{"compound": "pristine Mo(110)", "system": "reaction Mo(C6H6)2 → C12H11Mo* + H* (by C-H scission), 1.12 nm² cell, gas at 10 Pa", "method": "transition-state theory on r2SCAN+rVV10", "remark": "this method missed its lab check on sticking probabilities; a structure isn't fully relaxed; crowded by its periodic images", "log10 of the reaction probability per collision (250 °C)": 0.0}
{"compound": "AlMe2Cl on clean Ir(111)", "system": "coverage 0.98 per nm², intact", "method": "r2SCAN+rVV10", "remark": "partly dissociated, with a bond stretched by over 18%", "net Bader charge on the adsorbate [e]": 0.66, "work function change on adsorption [eV]": -0.52}